First-principles data

Task: estimate the HSE06 hybrid DFT result for C on Al's site next to F on O's site in α-Al2O3 in R-3c (charge +3, spin 1/2, about C1 symmetry, nucleus: Al with 5 O at 1.80 to 1.92 Å, 1.9 Å from the atom with the most spin).
Answer: aluminum-27 nuclear quadrupole coupling eQV_zz/h -5.57 MHz, η_EFG 0.85, spin density integrated over the atom's Voronoi cell -0.004 electrons, s contribution to the site's PAW-sphere spin magnetisation -0.002 electrons and N_p↑ − N_p↓ in the atom's PAW sphere -0.004 electrons